r2SCAN meta-GGA run on Pd3Au4AgSn8 (P-3m1), neutral Ag-on-Au antisite (next to 1 Ag, 1 Pd and 6 Sn), 48-atom cell finished: average outward displacement of the defect's nearest neighbors = 0.009 Å, maximum host-atom displacement Δr_max = 0.031 Å
r²SCAN+rVV10 run on cupric molybdate (Cmcm, orthorhombic), neutral vacant Mo site, supercell of 36 atoms finished: net spin magnetisation per cell = 10 μ_B, largest local spin magnetic moment μ_spin = 0.968 μ_B
r²SCAN+rVV10 run on FrLuSe2 (R-3m) finished: conduction-band effective mass = 0.41 mₑ
MS1 run on Rb2NaAsF6 (Fm-3m, cubic), neutral vacant As site, supercell of 40 atoms finished: computed maximum bandgap in the neighbourhood of the Fermi energy = 3.118 eV, computed HOMO-LUMO gap = 0.704 eV
r2SCAN meta-GGA run on YAgS2 (C2/m, monoclinic), neutral vacant S site (site 2 of 2), relative to the pure elements, supercell of 32 atoms finished: formation enthalpy = 3.36 eV
HSE06 hybrid DFT run on RuIr2Si2 (P-3m1, trigonal), (11-20) facet, thickness t = 11.9 Å finished: work function φ = 4.94 eV
HSE06 hybrid DFT run on IrCu2Al3 (P4/mmm), neutral Al-on-Ir antisite, 24-atom cell, from the pure elements (remark: doubtful: it includes the strain energy of another functional's geometry) finished: formation enthalpy = 2.94 eV
r²SCAN+rVV10 run on chromium thiochloride (P3m1, trigonal), 2D sheet, 3-layer stack (remark: doubtful) finished: ionisation energy = 7.02 eV
r2SCAN meta-GGA run on Cd2HfSnO6 (R3, rhombohedral), neutral vacant O site (site 2 of 2), relative to the pure elements, supercell of 30 atoms (remark: doubtful: a label or description may not fit the structure that was computed) finished: formation enthalpy = 4.26 eV
EAM (force field) run on Pt3Cu2Al2 (R3m, rhombohedral) (remark: doubtful: it relaxed to a cell whose proportions differ from the given one's by over 8%) finished: GH = 45.61 GPa, Young's modulus (Voigt–Reuss–Hill average) = 124.3 GPa, elastic tensor component C11 = 251.7 GPa, elastic tensor component C12 = 136.6 GPa, elastic tensor component C13 = 106.6 GPa, elastic tensor component C33 = 183.7 GPa
r2SCAN meta-GGA run on L12 TiCo3 (Pm-3m), As substituting for Co, 1 in 24 (remark: doubtful: the cells may differ in a second way, such as a distortion that only some of them made, so their differences needn't come from the stated change) finished: energy of substitution = -0.39 eV
optB88-vdW run on TaMoN (P4/nmm, tetragonal) finished: density of electronic states g(E) within roughly 0.4 eV on either side of the Fermi level = 0.286 states/eV per atom
r2SCAN meta-GGA run on RuPtNi2 (P4/mmm, tetragonal) finished: a = 2.647 Å, length of lattice vector c = 7.127 Å, mass per unit volume = 13.75 g/cm³, mean nearest-neighbour distance = 2.561 Å, minimum nearest-neighbour distance = 2.538 Å
DD-RSH-CAM run on Sc3In3Ga2N8 (Cm) finished: computed maximum bandgap in the neighbourhood of the Fermi energy = 2.339 eV, computed HOMO-LUMO gap = 2.339 eV
HSE06 hybrid DFT run on Al3GaGe2O10 (Pnn2, orthorhombic) (remark: doubtful: it includes the strain energy of another functional's geometry) finished: excess enthalpy over a mechanical mixture of Pnnm Ga2GeO5 and Pnnm Al2GeO5 = 1.096 meV per atom
HSEsol run on NbNi2 (Cmcm, orthorhombic) finished: computed band gap = 0.00 eV
MACE-MPA-0 (machine-learned potential) run on MoNi5 (F-43m, cubic), substitutional Fe impurity at the Mo site, 1 out of 4 finished: energy of substitution = 0.65 eV
DFT-LDA run on RbCl2F (Cm, monoclinic) finished: computed direct gap Eg,dir = 2.776 eV
DFT (PBEsol) run on TiTa2WN4 (P3m1, trigonal) finished: mean atomic volume = 10.2 A^3/atom
DFT (PBEsol) run on Mn2FeCoAl2 (P4mm, tetragonal) finished: mean atomic volume = 11.4 A^3/atom
DFT (PBEsol) run on RhZn2Ga (P4/mmm, tetragonal), neutral Rh-on-Zn antisite defect, relative to the pure elements, supercell of 32 atoms finished: formation enthalpy = -1.15 eV
r2SCAN meta-GGA run on Zr2VNi3 (R-3m, rhombohedral), neutral Zr-on-vanadium antisite defect, supercell of 24 atoms finished: density of electronic states g(E) within roughly 0.4 eV on either side of the Fermi level = 1.126 states/eV per atom
r2SCAN meta-GGA run on TiTaPt2Al4 (Pmm2, orthorhombic) finished: a = 3.700 Å, lattice parameter b = 3.944 Å, length of lattice vector c = 8.458 Å
r²SCAN+SOC run on dipotassium hexafluorozirconate (C2/c, monoclinic), (010) facet, thickness t = 11.4 Å finished: ionisation energy = 7.55 eV